orthorhombic Ti6CN5 (Cmmm), neutral Ti monovacancy (site 4 of 4), supercell of 24 atoms
functional: PBE
average nearest-neighbor outward relaxation at the defect site: 0.057 Å
largest displacement of a host atom: 0.114 Å

CdSnF6 (R-3), neutral Sn vacancy, under +1.2% of biaxial strain in the (0001) plane, 32-atom cell
functional: PBEsol
average nearest-neighbor outward relaxation at the defect site: -0.393 Å
largest displacement of a host atom: 2.036 Å

NaCdSb (Pnma), neutral Cd-on-Na antisite, 24-atom cell
functional: r²SCAN
average nearest-neighbor outward relaxation at the defect site: -0.009 Å
largest displacement of a host atom: 0.200 Å

orthorhombic ruthenium nickel silicide (RuNi3Si8) (Cmmm), neutral Si monovacancy (next to 2 Ni, 2 Ru and 6 Si), supercell of 24 atoms
functional: PBE
average nearest-neighbor outward relaxation at the defect site: -0.008 Å
largest displacement of a host atom: 0.105 Å

rhombohedral BiAlO3, neutral Bi monovacancy, supercell of 40 atoms
functional: PBEsol
average nearest-neighbor outward relaxation at the defect site: 0.144 Å
largest displacement of a host atom: 0.238 Å

rock-salt ZrN (Fm-3m), neutral N monovacancy, supercell of 32 atoms
functional: PBE
average nearest-neighbor outward relaxation at the defect site: 0.047 Å
largest displacement of a host atom: 0.047 Å

α-MoTe2, neutral Mo monovacancy, supercell of 24 atoms
functional: r2SCAN+rVV10
average nearest-neighbor outward relaxation at the defect site: -0.061 Å
largest displacement of a host atom: 0.084 Å

calcite CaCO3 (R-3c), neutral O monovacancy, supercell of 40 atoms
functional: r²SCAN
average nearest-neighbor outward relaxation at the defect site: -0.296 Å
largest displacement of a host atom: 0.296 Å

Pt4S3Se3Te2 (Pm), neutral Se vacancy (site 3 of 3), 24-atom cell
functional: PBE+D3(BJ)
average nearest-neighbor outward relaxation at the defect site: 0.003 Å
largest displacement of a host atom: 0.117 Å

tetragonal PdAu3 intermetallic (I4/mmm), neutral Au monovacancy (site 1 of 2), supercell of 32 atoms
functional: PBEsol
average nearest-neighbor outward relaxation at the defect site: -0.044 Å
largest displacement of a host atom: 0.064 Å

rhombohedral ordered Zr0.5Ti0.5N (R-3m), neutral antisite Zr on the Ti sublattice, supercell of 28 atoms
functional: r²SCAN
average nearest-neighbor outward relaxation at the defect site: 0.052 Å
largest displacement of a host atom: 0.053 Å

trigonal In5AlP4As2 (P3m1), neutral antisite Al on the In sublattice (site 4 of 5), supercell of 36 atoms
functional: r²SCAN
average nearest-neighbor outward relaxation at the defect site: -0.147 Å
largest displacement of a host atom: 0.158 Å

tetragonal titanium tantalum nitride (TiTa2N3) (I4/mmm), neutral N monovacancy (next to 5 Ta and 1 Ti), supercell of 30 atoms
functional: PBEsol
average nearest-neighbor outward relaxation at the defect site: -0.121 Å
largest displacement of a host atom: 0.174 Å

cubic Hf5SiN8 (F-43m), neutral antisite Si on the N sublattice (next to 4 Hf), supercell of 28 atoms
functional: PBE
average nearest-neighbor outward relaxation at the defect site: 0.400 Å
largest displacement of a host atom: 1.195 Å

Ti2CN (R-3m), neutral Ti vacancy (next to 3 C and 3 N), 32-atom cell
functional: PBE
average nearest-neighbor outward relaxation at the defect site: 0.069 Å
largest displacement of a host atom: 0.110 Å

dhcp Al, neutral single vacancy (site 2 of 2), supercell of 36 atoms
functional: r²SCAN
average nearest-neighbor outward relaxation at the defect site: -0.025 Å
largest displacement of a host atom: 0.041 Å

O3-NaRhO2 (R-3m), neutral O monovacancy, (0001)-oriented, in-plane biaxial strain of -3%, supercell size 28 atoms
functional: PBEsol
average nearest-neighbor outward relaxation at the defect site: -0.083 Å
largest displacement of a host atom: 0.095 Å

rutile TiO2 (P42/mnm), neutral O vacancy, under -1% of biaxial strain in the (001) plane, 48-atom cell
functional: PBEsol
average nearest-neighbor outward relaxation at the defect site: 0.316 Å
largest displacement of a host atom: 0.363 Å

hexagonal MgIn5 intermetallic (P-62m), neutral antisite Mg on the In sublattice (next to 10 In and 2 Mg), supercell of 36 atoms
functional: PBE
average nearest-neighbor outward relaxation at the defect site: -0.028 Å
largest displacement of a host atom: 0.209 Å

rhombohedral Sb2Te3 (R-3m), neutral antisite Sb on the Te sublattice (3-fold site), supercell of 35 atoms
functional: PBE+D3(BJ)
average nearest-neighbor outward relaxation at the defect site: -0.131 Å
largest displacement of a host atom: 0.142 Å

Ga4P2AsSb (I-4), neutral Sb-on-P antisite (site 2 of 2), 32-atom cell
functional: PBEsol
average nearest-neighbor outward relaxation at the defect site: 0.190 Å
largest displacement of a host atom: 0.193 Å

trigonal molybdenum nickel phosphide (MoNiP2) (P-3m1), neutral antisite Ni on the Mo sublattice, +0.8% biaxial strain in the (0001) plane of the ordered structure, 36-atom supercell
functional: PBEsol
average nearest-neighbor outward relaxation at the defect site: -0.092 Å
largest displacement of a host atom: 0.126 Å

tetragonal cesium osmium oxide (CsOs2O6) (I41/amd), neutral Cs monovacancy, supercell of 36 atoms
functional: r²SCAN
average nearest-neighbor outward relaxation at the defect site: 0.040 Å
largest displacement of a host atom: 0.149 Å

monoclinic gallium aluminum arsenide (Ga3Al4As7) (Cm), neutral As monovacancy (site 1 of 7), supercell of 42 atoms
functional: PBE
average nearest-neighbor outward relaxation at the defect site: -0.263 Å
largest displacement of a host atom: 0.367 Å

monoclinic ordered Cd0.4Zn0.6S0.8Se0.2 (Cm), neutral antisite Zn on the Cd sublattice (site 2 of 2), supercell of 30 atoms
functional: PBE
average nearest-neighbor outward relaxation at the defect site: -0.160 Å
largest displacement of a host atom: 0.211 Å

rhombohedral Sr2NCl (R-3m), neutral Sr monovacancy, (0001)-oriented, in-plane biaxial strain of +1%, supercell size 28 atoms
functional: PBEsol
average nearest-neighbor outward relaxation at the defect site: 0.277 Å
largest displacement of a host atom: 0.279 Å

rhombohedral calcium magnesium oxide (CaMg4O5) (R-3m), neutral Ca monovacancy, supercell of 40 atoms
functional: PBEsol
average nearest-neighbor outward relaxation at the defect site: 0.093 Å
largest displacement of a host atom: 0.096 Å

trigonal ordered W0.25Mo0.75Se1.5Te0.5 (P3m1), neutral Te monovacancy (site 2 of 2), supercell of 36 atoms
functional: PBE+D3(BJ)
average nearest-neighbor outward relaxation at the defect site: -0.053 Å
largest displacement of a host atom: 0.058 Å

triclinic ordered Ga0.5Al0.5As (P1), neutral Ga monovacancy (site 2 of 3), supercell of 24 atoms
functional: LDA
average nearest-neighbor outward relaxation at the defect site: -0.196 Å
largest displacement of a host atom: 0.247 Å

InGa4N5 (I-4), neutral N vacancy (next to 4 Ga), 30-atom cell
functional: r²SCAN
average nearest-neighbor outward relaxation at the defect site: -0.009 Å
largest displacement of a host atom: 0.014 Å

hexagonal MoRu intermetallic (P-6m2), neutral Ru monovacancy, supercell of 36 atoms
functional: PBE
average nearest-neighbor outward relaxation at the defect site: -0.006 Å
largest displacement of a host atom: 0.052 Å

monoclinic ordered Hg0.6Zn0.4Se0.2Te0.8 (Cm), neutral Te monovacancy (site 4 of 4), supercell of 30 atoms
functional: PBEsol
average nearest-neighbor outward relaxation at the defect site: -0.180 Å
largest displacement of a host atom: 0.862 Å